Simulation summary

Within optB88-vdW//rev-vdW-DF2, the reaction Ru(CH3C(O)CC(CH3)O)(acac)2* → Ru(acac)2* + CH3C(O)CC(CH3)O* on Ru/Si-terminated CsCl-type RuSi(110) (acac: acetylacetonate) (remark: this method puts whole depositions too far uphill) is found to have a reaction energy (each species adsorbed separately) of -0.27 eV.

Within RPBE//rev-vdW-DF2, cleavage of hydrogen from surface-bound CH₃C(CH₃)CH₃, with CH₃C(CH₂)CH₃ and H both staying adsorbed, on tetragonal WSi₂(112) terminated by silicon (remark: not checked against measurements) is found to have a reaction energy (each species adsorbed separately) of 0.34 eV.

The reaction O-H* + SiH2Cl2 → O-SiH2Cl* + HCl on a-Al₂O₃ with a surface OH coverage of 7.2 per nm² (1.11 nm² surface unit cell) was studied in rev-vdW-DF2//r²SCAN+rVV10 (remark: not checked against measurements; one patch of a glass that a learned potential made; other bonds change too; the slab has a lower form), where its reaction energy (from the separated reactants to the adsorbed products) equals -1.09 eV, its reaction energy (from the separated reactants to the separated products) equals -0.67 eV and its desorption energy of the gaseous product equals 0.43 eV.

Within rev-vdW-DF2, AlH(N(CH₃)₃)* dissociation to Al(N(CH₃)₃)* and H* on the Rh(111) surface (remark: this method puts whole depositions too far uphill) is found to have a reaction energy (each species adsorbed separately) of -0.08 eV.

The reaction Ti-O + H2 → Ti-H + H-O of one molecule with one Ti-O bond in amorphous phase of TiO₂ (breaking one 1.83 Å bond, chosen for its low saddle-point energy, between an attacked Ti with 6 O ligands and a leaving O linking 2 Ti at an angle of 146°) was studied in PBE0-D3(BJ) on r²SCAN+rVV10 geometries (remark: the same calculation in r2SCAN+rVV10 missed its lab check on reaction energies; a learned potential made the glass; other bonds change too; the search is unsure in glasses with a metal; reducing the cations instead may be far more favourable; the attacked bond doesn't fully break), where its reaction energy (from the free gas and the empty glass, negative if favourable) equals 0.59 eV.

Within rev-vdW-DF2, CH₂CCHCCH₂* + O* -> CH₂CCHCCH* + OH* on Mo (111) (remark: not checked against measurements) is found to have a reaction energy (each species adsorbed separately) of 0.22 eV.

CH₃N(CH₃)CHCHN(CH₃)CH₃* + O* -> CH₃N(CH₃)CHCN(CH₃)CH₃* + OH* on Co (0001) was studied in optB88-vdW//rev-vdW-DF2 (remark: not checked against measurements), where its reaction energy (each species adsorbed separately) equals 0.00 eV.

CH₂(ads) → CH(ads) + H(ads) on RhAl(110) with mixed Al/Rh termination was studied in rev-vdW-DF2 (remark: not checked against measurements), where its reaction energy (each species adsorbed separately) equals -0.01 eV.

Within optB88-vdW//rev-vdW-DF2, the reaction Co(acac)3* → Co(CH3C(O)CHC(CH2)O)(acac)2* + H* on Si-terminated CoSi2(111) (acac: acetylacetonate) (remark: this method puts whole depositions too far uphill) is found to have a reaction energy (each species adsorbed separately) of -0.91 eV.

The reaction O-H* + Mo(MeCp)(CO)2(NO) → O-Mo(CO)2(NO)* + MeCpH (Mo(MeCp)(CO)2(NO) = dicarbonyl(methylcyclopentadienyl)(nitrosyl)molybdenum) on Cu₂O(100) with 5.6 bridging OH/nm² (model of native copper oxide) (1.43 nm² surface unit cell) was studied in r²SCAN+rVV10 (remark: not checked against measurements), where its reaction energy (from the separated reactants to the adsorbed products) equals -0.15 eV, its reaction energy (from the separated reactants to the separated products) equals 0.53 eV and its desorption energy of the gaseous product equals 0.67 eV.

The etch step (*O)3Si(OH) + HCl(g) + H2O(g) → (*O)3SiCl + H2O(g) + H2O(g) (HCl replacing OH, with H2O as the proton's relay) on amorphous SiO₂ surface with 4.1 OH nm⁻² (site with one Si atom initially bonded to four O atoms (1.59, 1.61, 1.64, 1.65 Å), 1.45 nm² surface cell) was studied in r²SCAN+rVV10 (remark: not checked against measurements; one patch of a glass that a learned potential made; one site of one small amorphous model; the surface is metastable, as it has a lower form), where its reaction energy (from the separated reactants to the separated products) equals 0.50 eV, its reaction energy (from the separated reactants to the separated products, at the best site found) equals 0.41 eV, its reaction energy (from the separated reactants to the adsorbed products, before desorption) equals -0.29 eV and its desorption energy of both gaseous products equals 0.78 eV.

Within PBE0-D3(BJ) on r²SCAN+rVV10 geometries, the reaction Si-O + H2 → Si-H + H-O of one molecule with one Si-O bond in borophosphosilicate glass (BPSG) with 3 B and 2 P atoms per 14 Si atoms (Si₂₈B₆P₄O₇₅ cell) (arithmetic mean across 3 typical bonds) (remark: the same calculation in r2SCAN+rVV10 missed its lab check on reaction energies; the glass is a bond-switching model) is found to have a reaction energy (from the free gas and the empty glass, negative if favourable) of 1.26 eV.

Within optB88-vdW//rev-vdW-DF2, the reaction CCHCHCHC(C)O* + O* → CCHCHCC(C)O* + OH* on Ir(211) (remark: not checked against measurements) is found to have a reaction energy (each species adsorbed separately) of 0.19 eV.

Within HSE06-D3(BJ)//r²SCAN+rVV10, the reaction [C4H9S]* + MoCl5 → Cl* + [C4H9S]MoCl4 at a full inhibitor layer of butanethiol (bound by BuSH + OH* → C4H9S* + H2O; 5.7 per nm²), less one molecule per cell, on wurtzite CoO(0001) with 5.7 bridging OH per nm² (a model of cobalt's native oxide) (1.40 nm² cell) (remark: not checked against measurements; other bonds change too) is found to have a reaction energy (from the separated reactants to the separated products) of -0.17 eV.

the reaction MoF4* → MoF3* + F* on Si-terminated tetragonal MoSi2(112) was studied in RPBE//rev-vdW-DF2 (remark: this method puts whole depositions too far uphill), where its reaction energy (each species adsorbed separately) equals -1.03 eV.

Within rev-vdW-DF2, the reaction NH3* + O* → NH2* + OH* on Al-terminated Al3Ti(110) (remark: not checked against measurements) is found to have a reaction energy (each species adsorbed separately) of 0.34 eV.

Within optB88-vdW//rev-vdW-DF2, the Al(CH₃)ClI* → Al(CH₃)Cl* + I* step on the Al-terminated γ-TiAl(110) slab (remark: this method puts whole depositions too far uphill) is found to have a reaction energy (each species adsorbed separately) of 0.04 eV.

The reaction HfCp(NMe2)3 → C11H22HfN3* + H* (by C-H scission; HfCp(NMe2)3 = (cyclopentadienyl)tris(dimethylamido)hafnium) at a full inhibitor layer of butyl(dimethylamino)dimethylsilane (bound by SiMe2(nBu)(NMe2) → SiC8H20N* + ½ H2; 2.0 per nm²) on bare W(110) (1.48 nm² cell) was studied in r²SCAN+rVV10 (remark: not checked against measurements; a product has no bond to the surface, and might desorb), where its reaction energy (from the separated reactants to the adsorbed products) equals -0.09 eV.

The reaction Si-H* + TiI4 → Si-I* + TiHI3 on Si(100)-(2×1):H with one H per dimer atom (1.18 nm² surface unit cell) was studied in r²SCAN+rVV10 (remark: not checked against measurements), where its reaction energy (from the separated reactants to the adsorbed products) equals 0.22 eV, its reaction energy (from the separated reactants to the separated products) equals 0.93 eV and its desorption energy of the gaseous product equals 0.71 eV.

the reaction SiF* + H* → HF* + Si* on Si/Ti-terminated C54-TiSi2(131) (axes a < b < c) was studied in RPBE//rev-vdW-DF2 (remark: not checked against measurements), where its reaction energy (each species adsorbed separately) equals 0.50 eV.

Within optB88-vdW//rev-vdW-DF2, the surface reaction BHN(C(CH₃)(NCH₃))(CH₃)(ads) → Me-amd(ads) + BH(ads) on Ni(111) (Me-amd: N,N'-dimethylacetamidinate) (remark: not checked against measurements) is found to have a reaction energy (each species adsorbed separately) of 0.51 eV.

Within r²SCAN on r²SCAN+rVV10 geometries, the reaction P-O + H2 → P-H + H-O of one molecule with one P-O bond in phosphosilicate glass (PSG) with P:Si = 1:8 (Si₃₂P₄O₇₄ model) (a single typical 1.59 Å bond between the attacked P (bound to 4 O) and the leaving O (bound to 2 P, bond angle 133°)) (remark: the same calculation in r2SCAN+rVV10 missed its lab check on reaction energies; the glass is a bond-switching model) is found to have a reaction energy (from the free gas and the empty glass, negative if favourable) of 0.72 eV.

the reaction SiF* + H* → HF* + Si* on Ni/Si-terminated NiSi(010) (axes b < a < c) was studied in RPBE//rev-vdW-DF2 (remark: not checked against measurements), where its reaction energy (each species adsorbed separately) equals 1.76 eV.

Within optB88-vdW//r²SCAN+rVV10, the reaction [C5H7O2]* + Hf(NMe2)4 → NMe2* + [C5H7O2]Hf(NMe2)3* (Hf(NMe2)4 = tetrakis(dimethylamido)hafnium) at a full inhibitor layer of acetylacetone (enol) (bound by Hacac → C5H7O2* + ½ H2; 2.7 per nm²) on clean (111) facet of Cu (1.48 nm² surface unit cell) (remark: not checked against measurements; a product has no bond to the surface, and might desorb) is found to have a reaction energy (from the separated reactants to the adsorbed products) of -1.88 eV.

the reaction SiH* → H* + Si* on Ru(10-11) was studied in rev-vdW-DF2 (remark: not checked against measurements), where its reaction energy (each species adsorbed separately) equals -0.35 eV.

Within HSE06-D3(BJ)//r²SCAN+rVV10, the etch step *OH + *OH → *O + H2O(g) (H2O forming from OH and a neighbouring OH; once the site has reacted with 2 HCl) on pristine MgO(100) (1.41 nm² supercell) (remark: not checked against measurements; the initial surface may have a lower form) is found to have a reaction energy (to the separated products) of 1.68 eV and a reaction energy (to the adsorbed products, before desorption) of 1.85 eV.

Within RPBE//rev-vdW-DF2, the reaction Al(CH3CH(CH2)CH3)(Cp)* → Al(Cp)* + CH3CH(CH2)CH3* on Al-terminated RuAl(100) (remark: this method puts whole depositions too far uphill) is found to have a reaction energy (each species adsorbed separately) of -0.16 eV.

Within r²SCAN+rVV10//rev-vdW-DF2, the reaction cyclo[CH(SiH2)CHCHCHCH]* → cyclo[CH(SiH)CHCHCHCH]* + H* on Si-terminated IrSi(011) (axes b < a < c) (remark: not checked against measurements) is found to have a reaction energy (each species adsorbed separately) of -0.09 eV.

The reaction H* + H* → H2(g) (recombinative desorption) with one atom from each of two neighbouring top atoms that aren't dimerised (GeH-H and GeH-H) on hydrogen-covered germanium (001) 2×1 surface (surface cell area 2.56 nm²) was studied in r²SCAN+rVV10 (remark: not checked against measurements), where its reaction energy (to the separated products) equals -0.02 eV, its reaction energy (to the adsorbed products, before desorption) equals -0.03 eV and its desorption energy of the gaseous product equals 0.01 eV.

scission of CH₃CH* into CH₂CH* and H* on the (100) face of the δ phase of Ni₂Si terminated by Ni (axes b < a < c) was studied in r²SCAN+rVV10//rev-vdW-DF2 (remark: not checked against measurements), where its reaction energy (each species adsorbed separately) equals -0.12 eV.

Within ωB97M-V//r²SCAN+rVV10 with a CCSD(T) cluster correction, the reaction SiH3* → SiH* + H2(g) (elimination from an adsorbed fragment; the group's H leaves with one of its own H atoms) at two bonded surface atoms (Ge-SiH3 and Ge-H) on hydrogen-passivated silicon (110) surface outside the reaction site (surface cell area 1.25 nm²) (remark: not checked against measurements) is found to have a reaction energy (to the separated products) of 2.21 eV, a reaction energy (to the adsorbed products, before desorption) of 2.11 eV and a desorption energy of the gaseous product of 0.09 eV.

RhH(PF₃)₃* → RhH(PF₃)₂* + PF₃* on Si-terminated RhSi(011) (MnP type, lattice parameters b < a < c) was studied in rev-vdW-DF2 (remark: this method puts whole depositions too far uphill), where its reaction energy (each species adsorbed separately) equals -0.58 eV.